First-principles data

formula  space group  case  functional  remark  result  experimental value
IGZO  R3m  substitutional tin on the indium site (SnIn)  r2SCAN with HSE06 band edges  further charges may be stable  transition level below conduction band (+1/0) 0.03 eV  -
4H-carborundum  -  substitutional chromium on the carbon site (CrC), Wyckoff position 2a (0, 0, 0.19)  HSE  further charges may be stable  transition level below conduction band (0/-1) 0.23 eV  SiC (4H, P63mc): defect level below the conduction band = 0.18 eV (for Cr, acceptor, cubic site, DLTS and radiotracer)